Calculated properties

## CsNbWO6 (space group Imma), +4.5% biaxial strain in the (100) plane, other dimensions held
LDA results
mean electron effective mass: 0.86 m_e

## BaSrTi$_{2}$O$_{6}$ (BST50) (space group Pm, #6), uniaxially strained by +1.5% along [010]
PBE results
remark: doubtful: the cells may differ in a second way, such as a distortion that only some of them made, so their differences needn't come from the stated change
mean electron effective mass: 0.59 m_e

## In2SeS (space group P-6m2)
PBEsol+D3(BJ) results
mean electron effective mass: 0.09 m_e

## Na$_{4}$SSe (space group P4/mmm, #123), biaxially strained by -1% in the (001) plane
AM05 results
mean electron effective mass: 0.27 m_e

## Pb$_{3}$ZrHf$_{2}$O$_{9}$ (space group Cmmm, #65)
PBEsol results
remark: doubtful
mean electron effective mass: 0.27 m_e

## Tl3TaSe4 (space group I-43m)
revPBE results
mean electron effective mass: 0.94 m_e

## Mg$_{5}$S$_{2}$Se$_{2}$Te (space group R3m, #160)
LDA results
mean electron effective mass: 0.20 m_e

## Ca$_{2}$ScTaO$_{6}$ (space group I4/m, #87)
RPBE results
remark: doubtful
mean electron effective mass: 0.91 m_e